| crystal | symmetry | case | method | remark | surface energy γ [J/m2] |
|---|---|---|---|---|---|
| Y2ZnSn (010) | P2_1/m | 8.4 Å film | PBEsol | - | 1.20 |
| Hf2S3 | C2/m | (010) surface, 21.2 Å film | MACE-MPA-0 (machine-learned potential) | - | 0.52 |
| Co4Cu3 | R-3m | (11-20) surface, 3.7 Å film | PET-OMat-S (machine-learned potential) | - | 2.16 |
| BaSiSe3 (001) | C2/m | 21.3 Å film | HSEsol | doubtful: it includes the strain energy of another functional's geometry | 0.15 |